Simulation summary

- hydroxylated rutile SnO2(110), with 4.7 terminal OH and 4.7 bridging OH per nm², C atom (in C2H5Zn; bonded to 2 H, C and Zn) of the adsorbed product of the step O-H* + ZnEt2 → O-ZnEt* + C2H6, coverage 0.78 per nm²: r2SCAN on r2SCAN+rVV10 geometries (remark: the product may have lower forms) ground-state Bader charge of C -0.24 e, Bader charge on C in the core-hole state, including the charge of the hole -1.13 e, Bader electrons gained by the adsorbate upon core-hole creation (overestimates the charge transfer) 0.18
- short-circuited SrVO₃/PbZr₀.₅Ti₀.₅O₃/SrVO₃ (001) capacitor with a tetragonal P4mm film and SrO-terminated electrodes, 17 cation planes, (Zr,Ti)O₂ outer planes, ordered alloy, electrodes of cubic perovskite SrVO₃ strained to the film lattice, abrupt interfaces and one polar domain: r2SCAN+rVV10 (remark: not checked against measurements; sensitive to spin; carriers spilled into the film in r2SCAN+rVV10, so barriers and fields reflect a pinned band edge, not the interface) dielectric displacement at the film centre 64.9 μC cm⁻²
- adsorbed CH₃CCH on Al/Ru-terminated RuAl(110): RPBE//rev-vdW-DF2 (remark: the same calculation in rev-vdW-DF2 missed its lab check on binding energies) harmonic Gibbs free energy of adsorption at 10 Pa and 200 °C -0.78 eV, harmonic Gibbs free energy of adsorption at 10 Pa and 300 °C -0.51 eV, harmonic Gibbs free energy of adsorption at 10 Pa and 400 °C -0.24 eV
- In-Ga-Zn oxide (amorphous, 2:3:1 metal atomic ratio), 102 O atoms, quenched structure 7, no defects: HSE06 on r2SCAN geometries (remark: such values missed their lab check; a learned potential made the glass) all-site mean magnitude of C_Q (e²qQ/h) for ¹⁷O 4.41 MHz, mean absolute ¹⁷O C_Q of the 3 OM2 sites (M = metal) 5.14 MHz, mean absolute ¹⁷O C_Q of the 69 OM3 sites (M = metal) 5.03 MHz, mean absolute ¹⁷O C_Q of the 30 OM4 sites (M = metal) 2.90 MHz
- layered hexagonal (held flat) Zn0.67Mg0.33O with La on 12.5% of the cation sites and compensating vacancies on 6.25% of the cation sites, stress-free, one quasi-random Zn23Mg16La6O48 cell: r²SCAN (remark: not checked against measurements) a lattice parameter 3.511 Å, lattice parameter c 4.529 Å
- a-SiC:H with 42 at.% H (modeled as Si₄₀C₄₄H₆₀), reaction Si-C + CH3OH → Si-OCH3 + H-C of one molecule with one Si-C bond, a 1.89-Å bond chosen so that the product is low in energy, with 4 C on the attacked Si and 1 H plus 3 Si on the leaving C at 84°, 113° and 116° to the bond: transition-state theory on r2SCAN+rVV10 (remark: not checked against measurements; the glass is a bond-switching model; may be several orders of magnitude too high; no tunnelling or back reaction) decadic logarithm of the rate coefficient in s⁻¹ for a molecule in the site neighbouring the bond at 25 °C -16.1, log10(r/s⁻¹) for the per-bond rate r at 25 °C and an equilibrium gas pressure of 1 bar -25.9
- the reaction Zr(CH3O)(MeCp)2(CH3)* + H* → Zr(CH3O)(MeCp)2* + CH4* on Al-terminated D023-ZrAl3(110): rev-vdW-DF2 (remark: this method missed its lab check) activation energy relative to the separately adsorbed reactants 0.66 eV
- InAlP2 (P-4m2) with Sn on 6.25% of the In sites (6.8×10²⁰ cm⁻³), ordered alloy, periodic array of neutral dopants, at the undoped r2SCAN lattice: r²SCAN (remark: not checked against measurements) mean normal strain (εxx + εyy + εzz)/3 on freeing the cell 0.063 %, c-axis strain εc for an unconstrained cell 0.301 %, eigenstrain perpendicular to the c axis -0.056 %, linear lattice strain per unit dopant concentration 0.93 Å³, theoretical ΔEg from dopant-induced strain only -0.009 eV
- gas-phase dissociative electron attachment e⁻ + SeMe(tBu) → Se(tBu) + CH3⁻: r2SCAN-D4//ωB97X-D3(BJ) (remark: not checked against measurements) 0 K thermochemical limit for the reaction 2.60 eV
- Cu(hfac)(vtms) adsorbed on Al/Cu-terminated η2-CuAl(001) (axes b < c < a), hfac: hexafluoroacetylacetonate, vtms: vinyltrimethylsilane, SiC5H12: RPBE//rev-vdW-DF2 (remark: the same calculation in rev-vdW-DF2 missed its lab check on binding energies) harmonic Gibbs free energy of adsorption at 10 Pa and 200 °C 0.22 eV, harmonic Gibbs free energy of adsorption at 10 Pa and 300 °C 0.53 eV, harmonic Gibbs free energy of adsorption at 10 Pa and 400 °C 0.84 eV
- c-indium(III) oxide, Ga_In–N_O center, most stable geometry for each charge state: HSE06 (remark: its two charges lie on unlike sites or axes; not checked against measurements) acceptor level (0/−1) above Ev 2.05 eV, pressure dependence of the (0/-1) level above EV, d(ET − EV)/dP 6 meV/GPa, d[EC − ε(0/-1)]/dP 31 meV/GPa
- amorphous In-Zn oxide (In:Zn = 1:2), O atom (bonded to 4 Zn; 3.11 Å from the defect) at an O vacancy (charge +2; the missing O was bonded to 2 In and 2 Zn; nearest metals Zn at 1.7 Å, In at 2.2 Å, In at 2.3 Å, Zn at 2.9 Å and Zn at 3.2 Å): r²SCAN (remark: not checked against measurements; a learned potential made the glass; without the cell's charged background, about 0.2 eV higher per unit of positive charge; with the core hole its sign may differ) initial-state O 1s core-level binding energy shift relative to the O average in the defect-free film -0.09 eV, initial-state oxygen 1s core-electron binding energy minus that of the same atom without the defect -0.46 eV
- H interstitial near the amorphous La₂O₃/amorphous HfO₂ interface, distance to interface 1 = 2.6 Å, in a-HfO₂, CN(O) = 1 at q = +1, CN(Hf) = 1 and CN(La) = 2 at q = -1: TASK (remark: one site in one model; shallow levels aren't counted; its depth differs with its charge) energetically favored charge state with the Fermi level at the top of the valence band of amorphous La₂O₃ 1 e, defect charge state with the Fermi level at the conduction band edge of amorphous La₂O₃ -1 e
- amorphous ternary oxide containing indium and zinc in a mole ratio of 2 to 1, O atom (bonded to 2 In and 1 Zn; 3.79 Å from the defect) at interstitial H (charge -1; as a hydroxyl; nearest metals In at 2.4 Å, In at 2.5 Å, In at 2.6 Å, Zn at 2.6 Å and In at 2.9 Å): r²SCAN (remark: not checked against measurements; a learned potential made the glass; the structure isn't a minimum in HSE06; it may ionize in a larger cell; metals trap two of the electrons, and in HSE06 such forms are almost never as stable as charge +1; includes a lasting rearrangement of the glass; without the cell's charged background, about 0.2 eV higher per unit of positive charge; with the core hole its sign may differ) initial-state O 1s core-level binding energy shift relative to the O average in the defect-free film -0.53 eV, initial-state oxygen 1s core-electron binding energy minus that of the same atom without the defect 0.16 eV
- clean InAs(001) with the β2(2×4) reconstruction, neutral Zn atom on In's site, lateral cell area of 2.96 nm²: rev-vdW-DF2//r2SCAN+rVV10 (remark: r2SCAN+rVV10 missed its lab check; a carrier lies partly on the slab's underside; may include the trapping of the dopant's carrier) layer-6-to-layer-2 fourfold-site segregation energy, negative if favourable 0.31 eV, layer-6-to-layer-2 threefold-site segregation energy, negative if favourable 0.00 eV, fourth-layer segregation energy, referenced to the sixth layer, negative if favourable 0.06 eV
- reaction SiH₂Cl₂* → SiH₂Cl* + Cl* on Si-terminated Mo₃Si(110) precovered with 8.9 Cl per nm², lateral cell area: 1.35 nm²: r2SCAN+rVV10//rev-vdW-DF2 (remark: the same calculation in rev-vdW-DF2 missed its lab check on clean surfaces' barriers; it may split as it lands; the layer rearranges into a higher form than its reference, and a lower one may exist; DFT didn't follow the whole path) Ea from the adsorbed reactant 3.22 eV
- a single Ir adatom at a B step (with a triangular microfacet) of fcc Co(111): r2SCAN+rVV10 (remark: the adatom is metastable, as it's lower once it enters or rearranges the surface) total-energy difference, adatom at the base of the step minus adatom on the terrace -0.941 eV
- near-interfacial nitrogen vacancy in the Si₃N₄/GaN(1-100) system, at a depth of 3.5 Å in amorphous Si₃N₄ from interface 2, 3-fold coordinated by Si: HISS (remark: one site in one model; the defect moves or rebonds away from this site; the same calculation in HSE06 missed its lab check) effective correlation energy U (negative for negative-U behavior), charge state 0 -0.83 eV
- In-Ga-Zn oxide (amorphous, 2:1:2 metal atomic ratio), Ga atom (bonded to 4 O; 2.76 Å from the defect) at interstitial H (charge +1; as a hydroxyl; nearest metals Zn at 2.4 Å, Zn at 2.4 Å, In at 2.5 Å, In at 2.6 Å and Ga at 2.7 Å): LAK on r2SCAN geometries (remark: such values missed their lab check; a learned potential made the glass; the sign means little, as η is near 1) ⁷¹Ga quadrupole coupling constant (C_Q) -14.8 MHz
- In-Ga-Zn oxide (amorphous, 3:1:1 metal atomic ratio), Zn atom (bonded to 4 O; 3.17 Å from the defect) at an O vacancy (charge 0; the missing O was bonded to 2 In and 2 Zn; nearest metals In at 1.6 Å, In at 1.8 Å, Zn at 2.3 Å, Zn at 2.5 Å and Zn at 3.2 Å): HSE06 on r2SCAN geometries (remark: such values missed their lab check; a learned potential made the glass; includes a lasting rearrangement of the glass) C_Q(⁶⁷Zn) 18.3 MHz
- gallium phosphide (F-43m), Ga-site As impurity at the Lomer edge dislocation with P core, Burgers vector 1/2⟨110⟩, line along ⟨110⟩, glide plane (001), core structure: 5/7 ring, one defect per 15.4 Å of line: r²SCAN (remark: the crystal between the cell's cores is strongly sheared) As nearest-neighbour distance at the dislocation core (q = 0) 2.44 Å, q_Löwdin(As) at the dislocation core, defect charge q = 0 0.24 e, distance of the lowest-energy site from the dislocation core centre, charge state 0 3.4 Å, percentage excess in Voronoi volume, in the pristine core, at its preferred site in charge state 0 18.0 %
- fluorinated bixbyite Y₂O₃(111) with 3.1 F/nm², reaction YI2* + F* → Y vacancy + YFI2(g) at a top Y atom (originally bonded to 3 O and 3 F), A = 1.94 nm² per surface cell: ωB97M-V//r2SCAN+rVV10 (remark: not checked against measurements; a state may be metastable) E_des of the etch product 8.86 eV
- amorphous In-Ga-Zn oxide (In:Ga:Zn = 3:2:1), In atom (with a share of the trapped electrons; neighbours O at 2.06, 2.20, 2.25, 2.26 and 2.42 Å; nearest metal In at 2.93 Å; 3.33 Å from the defect) at an O vacancy holding one H (charge -1; as H on metal; the missing O was bonded to 2 In and 1 Ga; nearest metals Ga at 1.9 Å, In at 2.3 Å, In at 2.3 Å, In at 3.3 Å and In at 3.5 Å): LAK ΔSCF on r2SCAN geometries (remark: not checked against measurements; a learned potential made the glass; it may ionize in a larger cell; metals trap two of the electrons, and in HSE06 such forms are almost never as stable as charge +1; without the cell's charged background, about 0.2 eV higher per unit of positive charge) core-electron binding energy shift ΔCEBE of In 3d from the In mean in the defect-free film -0.35 eV
- hydroxyl-covered (0001) face of alpha-Al₂O₃ with 15.3 bridged OH groups/nm², band of the bend of CH bonded to two C and Hf (mixed with the C-C stretch of CH bonded to two C; C-C stretch of CH3 bonded to C; the 3rd highest in wavenumber of 8 such; one mode per cell) at the reacting site after the step O-H* + Hf(MeCp)2Me(OMe) → O-Hf(MeCp)2(OMe)* + CH4, A_cell = 1.4 nm²: PBEsol (remark: such values missed their lab check in r2SCAN+rVV10; the product may have lower forms) harmonic vibrational wavenumber ν̃ 1195 cm^-1